DFT results

## RbAgB2F8 in Amm2
r2SCAN results
remark: doubtful: the cell and its end members may not have kept one structure
enthalpy of mixing ΔH_mix from the Cmcm end members RbBF4 and AgBF4: 25.15 meV/atom